At the r2SCAN+D3 level, In1 P2 Se6 Tl1 [P-1, no. 2] (remark: D3 may have made this false) shows a lattice constant a of 6.473 Å, a cell length b of 7.602 Å, a unit-cell edge length c of 12.193 Å, an α of 100.64 deg, a lattice angle β of 93.59 deg and an angle between the a and b axes of 113.27 deg.